Calculations on the (110) face of Ag₂Al in P4/nmm (8.1 Å film) with EAM (force field) yield a specific surface energy of 0.98 J/m2.